Computed values

tetragonal intermetallic ZrPt8 [I4/mmm, no. 139], temperature: 300 | Boltzmann equation in r²SCAN (remark: without scattering by electrons; metallic, and in good metals electrons carry most of the heat; the lattice part leaves out scattering by electrons, so may be too high) | r2SCAN BTE lattice thermal conductivity at 300 K, averaged over x, y and z: 5.30 W/(m·K) | minimum principal component of κ_ph(300 K) from the BTE at the r²SCAN level: 4.88 W/(m·K) | ratio of κ_L in the most conductive direction to that in the least conductive at 300 K (Boltzmann transport, r²SCAN): 1.25